rev-vdW-DF2 run on Mo(110) (clean), band of the symmetric C-H stretch of CH3 bonded to O (one mode per cell) at the reacting site before the step OMe* → O* + CH3* (earlier: OMe is adsorbed alone), 1.1 nm² cell finished: mean bond distance of the stretching bonds = 1.101 Å
r²SCAN+rVV10 run on a-SiO₂ surface at a coverage of 4.1 OH/nm², band of the Si-O stretch of OH bonded to Ru and Si (mixed with the Si-O stretch of OH bonded to Si; one mode per cell) at the reacting site before the step O-H* + O-Ru(C5H5)* → (O)2Ru* + CpH (earlier: RuCp2 binds at O-H and loses Cp as CpH), 1.5 nm² cell (remark: one small patch, and a learned potential made the glass) finished: mean bond distance of the stretching bonds = 1.638 Å, Cartesian spring constant between the bonded atoms along the internuclear axis = 23.7 eV/Å², contribution of the assigned motion to the band = 54 %